According to B3LYP-D4/C-PCM, the first transition state in the aqueous cleavage of the Al-O bond of Al(OH)2(H2O)-OAl(OH)2(H2O) (a cluster model of Al2O3) by oxalic acid (3 further explicit waters, etchant at 1 mol/L, a path on which the metal first binds the new group; at this point: Al-O forms) has an Al(central)–O(leaving) bond length of 1.797 Å, an imaginary frequency magnitude of 88 cm⁻¹, an Al···O distance for the bond being formed of 2.631 Å and an angle between the forming bond and the leaving-group bond of 76 °.